{"compound": "RbAu₂PTe₄", "space_group": "I222, #23", "method": "r²SCAN", "electron effective mass [m_0]": 0.66}
{"compound": "AgIrS2", "space_group": "R-3m", "method": "HSE06", "remark": "doubtful", "electron effective mass [m_0]": 0.25}